DFT results

formula  symmetry  case  functional  remark  result
Cd3TeO5  P21/c  -  r2SCAN+rVV10  -  heat of formation -1.22 eV per atom
Zn2InCrS5  Pm  -  r2SCAN+rVV10  -  mean atomic volume 20.7 Å^3/atom
MnBAs2O8  C2  -  HSE  -  calculated smallest direct gap 4.47 eV; crystal density 3.63 g/cm3; signed distance to the hull of all other phases (positive above) 68 meV per atom
P3N5  Pnnm  -  r²SCAN  -  net spin moment 0.00 μ_B/atom
Ba3MgTe4  Pnma  -  r²SCAN  -  mean atomic volume 39.1 Å^3/atom
Ga2TiS5  P21/m  -  r2SCAN+rVV10  -  mean atomic volume 20.7 Å^3/atom
spinel MgSc2Se4  -  (100) slab, a different cut  r²SCAN  may be polar  γ_surf 0.71 J m-2
Mn2Au3Sb3  I-4m2  -  r2SCAN+rVV10  -  net spin moment 1.08 μ_B/atom